{"formula": "B2 ScRu", "sg": "Pm-3m", "case": "-1% biaxial strain in the (001) plane", "xc": "LDA", "resistivity times mean free path, ρλ (in the basal plane) [10⁻¹⁶ Ω m²]": 6.059, "resistivity times mean free path, ρλ (along c) [10⁻¹⁶ Ω m²]": 6.216, "energy relative to the unstrained cell [meV/atom]": 2.923, "mean in-plane stress, positive in tension [GPa]": -2.974}